Q: What does DFT-PBE give for a sheet of WMoTe4 (biaxially strained in plane by -1.2%)?
A: The ionisation energy is 4.75 eV.

Task: estimate the DFT-HSE06 result for a sheet of BiSbSe3 (remark: doubtful).
Answer: ionisation energy 5.95 eV

Q: What does revTPSS give for a sheet of MnBi2S4 (biaxially strained in plane by +1%)?
A: The ionisation energy is 5.65 eV.

Task: estimate the DFT-PBE result for a sheet of Sn2SSe.
Answer: ionisation energy 4.46 eV

Q: What does HSE03 give for a sheet of InGaS2 (keeping the InGaSe2 lattice) (remark: doubtful)?
A: The ionisation energy is 6.61 eV.

Q: What does DFT-PBE give for a sheet of BiInSe3 (biaxially strained in plane by -1.6%) (remark: doubtful)?
A: The ionisation energy is 6.06 eV.

Q: What does DFT-PBEsol give for a sheet of GaTe (+1% biaxial strain in its plane)?
A: The ionisation energy is 5.32 eV.

Task: estimate the DFT-r2SCAN result for a sheet of CoCl2.
Answer: ionisation energy 6.94 eV

Q: What does optB88-vdW give for a sheet of CuAlTe2 (uniaxially strained in-plane by +3%, normal to a shortest lattice vector)?
A: The ionisation energy is 4.60 eV.

Q: What does DFT (LDA) give for a sheet of HfZrTiSe6?
A: The ionisation energy is 5.62 eV.

Q: What does DFT-PBEsol give for a sheet of Mo3WS8 (biaxially strained in plane by +0.8%)?
A: The ionisation energy is 5.73 eV.

Task: estimate the optB86b-vdW result for a sheet of WMoSe4 (biaxially strained in plane by -0.8%).
Answer: ionisation energy 5.37 eV

Q: What does PBE+D3(BJ) give for a sheet of CdBr2?
A: The ionisation energy is 6.96 eV.

Task: estimate the DFT-PBEsol result for a sheet of TiZr2S6 (uniaxially strained in-plane by -1.2%, normal to a shortest lattice vector).
Answer: ionisation energy 6.07 eV

Task: estimate the PW91 result for a sheet of PbSb2Te4.
Answer: ionisation energy 5.20 eV

Task: estimate the DFT-PBE result for a sheet of WMoS4.
Answer: ionisation energy 5.84 eV